| formula | space group | system | method | remark | result | measured |
|---|---|---|---|---|---|---|
| cesium hexafluoroiodate(V) | R-3 | - | HSE06+BSE | - | binding energy of the lowest direct exciton 2.217 eV; energy of the lowest bright exciton 2.883 eV; refractive index at 589 nm with excitons 1.748 | - |
| Cl2 H1 K3 | P-3m1 | +1.5% [11-20] uniaxial strain | HSE06+BSE | - | binding energy of the lowest direct exciton 1.641 eV; energy of the lowest bright exciton 3.607 eV; refractive index at 589 nm with excitons 1.792 | - |
| zirconium titanate | C2 | (001) in-plane biaxial strain of +3%, no out-of-plane cell relaxation | G0W0+BSE | - | binding energy of the lowest direct exciton 0.981 eV; energy of the lowest bright exciton 4.075 eV; refractive index at 589 nm with excitons 2.234 | ZrTiO4 (Pbcn): refractive index = 2.2 (film, at 500 nm) |
| calcium peroxide | Immm | (100) in-plane biaxial strain of -2.25%, no out-of-plane cell relaxation | HSE06+BSE | - | binding energy of the lowest direct exciton 2.077 eV | - |
| Al1 O6 Sc1 Y2 | R-3 | - | HSE06+BSE | - | binding energy of the lowest direct exciton 0.680 eV; refractive index at 589 nm with excitons 2.074 | - |
| In1 K1 Mo2 O8 | P-3m1 | - | HSE06+BSE | - | binding energy of the lowest direct exciton 2.419 eV; energy of the lowest bright exciton 4.024 eV; refractive index at 589 nm with excitons 1.827 | - |
| w-boron nitride | - | +1.2% [11-20] uniaxial strain | HSE06+BSE | - | binding energy of the lowest direct exciton 0.561 eV; refractive index at 589 nm with excitons 2.204 | unstrained BN (cubic (zincblende), F-43m): refractive index = 2.117 (at 589 nm, 300 K); unstrained BN (hexagonal, P63/mmc): exciton binding energy = 130 meV |
| Br2 Ga1 I1 | C2/m | at p = 1 GPa | HSE06+BSE | - | binding energy of the lowest direct exciton 1.118 eV; energy of the lowest bright exciton 3.128 eV; refractive index at 589 nm with excitons 2.173 | - |
| B2 Cd1 O6 Si1 | R-3 | - | HSE06+BSE | - | binding energy of the lowest direct exciton 0.530 eV; energy of the lowest bright exciton 5.912 eV; refractive index at 589 nm with excitons 1.851 | - |
| Cl2 Li1 Rb1 | P4/nmm | uniaxial [001] strain of +2.4%, laterally clamped | HSE06+BSE | - | binding energy of the lowest direct exciton 0.877 eV; energy of the lowest bright exciton 5.437 eV; refractive index at 589 nm with excitons 1.738 | - |
| ferroelectric LN | - | (11-20) in-plane biaxial strain of +1%, no out-of-plane cell relaxation | G0W0+BSE | - | binding energy of the lowest direct exciton 0.709 eV; energy of the lowest bright exciton 5.197 eV; refractive index at 589 nm with excitons 2.253 | unstrained LiNbO3 (R3c): refractive index = 2.272 (single crystal, at 700 nm) |
| thortveitite-type Sc2Ge2O7 | C2/m | - | HSE06+BSE | - | binding energy of the lowest direct exciton 1.121 eV; energy of the lowest bright exciton 5.276 eV; refractive index at 589 nm with excitons 1.953 | refractive index = 1.847 |
| aluminium niobate | Cmmm | +3% [100] uniaxial strain | HSE06+BSE | - | binding energy of the lowest direct exciton 0.546 eV | - |
| B3 strontium telluride | - | - | G0W0+BSE | - | binding energy of the lowest direct exciton 0.744 eV; energy of the lowest bright exciton 3.937 eV; refractive index at 589 nm with excitons 2.154 | SrTe (Fm-3m): refractive index = 2.408 (at 589 nm) |
| zircon-type hafnium orthosilicate | - | (001) in-plane biaxial strain of -1.5% | HSE06+BSE | - | binding energy of the lowest direct exciton 0.994 eV; energy of the lowest bright exciton 6.757 eV; refractive index at 589 nm with excitons 2.021 | - |
| Ca1 O6 Pb1 Sr1 Zr1 | R3 | -0.8% [1-100] uniaxial strain | G0W0+BSE | - | binding energy of the lowest direct exciton 0.513 eV; energy of the lowest bright exciton 3.277 eV; refractive index at 589 nm with excitons 2.299 | - |
| BaTaNbO6 | Cm | +0.75% uniaxial strain along [001] | HSE06+BSE | - | binding energy of the lowest direct exciton 1.146 eV; energy of the lowest bright exciton 4.410 eV; refractive index at 589 nm with excitons 2.071 | - |
| F6 In2 Rb1 Y1 | R3 | - | HSE06+BSE | - | binding energy of the lowest direct exciton 0.758 eV; energy of the lowest bright exciton 3.512 eV; refractive index at 589 nm with excitons 1.966 | - |
| elpasolite Cs2KAlF6 | Fm-3m | - | HSE06+BSE | - | binding energy of the lowest direct exciton 1.326 eV; refractive index at 589 nm with excitons 1.550 | - |
| Au1 C2 N3 | Cmcm | - | G0W0+BSE | - | binding energy of the lowest direct exciton 0.613 eV; refractive index at 589 nm with excitons 2.268 | - |
| Ca2 F8 Sn1 | C2/m | sheared by +0.75% between the [010] and [001] axes | HSE06+BSE | - | binding energy of the lowest direct exciton 1.656 eV; energy of the lowest bright exciton 5.561 eV; refractive index at 589 nm with excitons 1.533 | - |
| lanthanum yttrium oxide | R-3 | - | HSE06+BSE | doubtful | binding energy of the lowest direct exciton 0.638 eV; energy of the lowest bright exciton 5.237 eV; refractive index at 589 nm with excitons 2.083 | - |
| Li2 O2 Sr1 | P-3m1 | - | HSE06+BSE | - | binding energy of the lowest direct exciton 0.786 eV; energy of the lowest bright exciton 5.369 eV; refractive index at 589 nm with excitons 1.919 | - |
| Ca2ZnC3N6 | C2/m | at 16 GPa | HSE06+BSE | - | binding energy of the lowest direct exciton 0.963 eV; refractive index at 589 nm with excitons 2.047 | - |